Simulation summary

1. brownmillerite-type Ca₂Al₂O₅, neutral oxygen-site vacancy (V_O): r2SCAN+rVV10 change of the net moment by a vacancy 0.00 μB
2. Cu3Se2S in Cmcm, neutral Cu vacancy: r²SCAN change of the net moment by a vacancy 0.00 μB
3. Sr₂MgTeO₆ in No. 12, neutral oxygen-site vacancy (V_O): r²SCAN change of the net moment by a vacancy 0.00 μB
4. Ni₁₅Ti₄O₂₄ in No. 164, neutral nickel-site vacancy (V_Ni): r2SCAN+U change of the net moment by a vacancy 0.00 μB
5. Ba₃Rh₄Sn₄ in No. 217, neutral tin-site vacancy (V_Sn): r²SCAN change of the net moment by a vacancy 0.00 μB
6. CsNbN2 in Fd-3m, neutral N vacancy: r²SCAN change of the net moment by a vacancy 0.65 μB
7. SrPdSn₃ in No. 107, neutral strontium-site vacancy (V_Sr): r²SCAN change of the net moment by a vacancy 0.00 μB
8. BaSrNi in No. 12, neutral nickel-site vacancy (V_Ni): r²SCAN change of the net moment by a vacancy 1 μB